DFT results

NbMo4 [I4/m, tetragonal], (1 0 0) surface, 3.5 Å slab by PBEsol+DMFT -> largest lasting moment of a d shell in the paramagnet 0.170 μB, largest instantaneous moment of a d shell 1.789 μB, mass enhancement of the quasiparticles 1.137